Simulation summary

ωB97X-D3(BJ) predicts that the protonolysis reaction NbBr5 + (CH3)3CNH2 → Nb((CH3)3CNH)Br4 + HBr in the gas phase has a r_Nb–N (new bond in product 1) of 1.88 Å, a BO_Mayer(Nb–N) of the new bond in product 1 of 1.35, a q_Nb (Hirshfeld, product 1) of 0.68 e, an interatomic distance R(H-Br) of the newly created bond in the second product of 1.42 Å and a Mayer bond order (MBO) of the newly formed H–Br bond in the second product of 0.99.

ωB97X-D3(BJ) predicts that the gas-phase protolysis Nb((CH3)3CN)(N(CH3)2)3 + (CH3)2NNH2 → Nb(CH3N(CH3)NH)((CH3)3CN)(N(CH3)2)2 + HN(CH3)2 has a d(Nb-N) for the reacting bond of reactant 1 of 2.00 Å, a BO_Mayer(Nb–N) of the reacting bond in reactant 1 of 0.85, a Hirshfeld atomic charge on niobium in reactant 1 of 0.78 e, a length of the reacting H–N bond in the second reactant of 1.01 Å and a Mayer bond order (MBO) of the reactive H–N bond in the second reactant of 0.99.

ωB97X-D3(BJ) gives the reactant complex of the gas-phase protolysis Nb(N(CH3)2)5 + HCOOH → Nb(N(CH3)2)4(HCOO) + HN(CH3)2 (singlet) a r(Nb–N) of the scissile bond of 2.18 Å, a Mayer bond order (MBO) of the Nb–N bond cleaved during the reaction of 0.57, a r(H–O) of the scissile bond of 1.06 Å, a Mayer bond order (MBO) of the H–O bond cleaved during the reaction of 0.75, a separation of the niobium and oxygen atoms between which the reaction forms a bond of 3.62 Å and a Nb-O MBO (bond formed on reaction) of 0.07.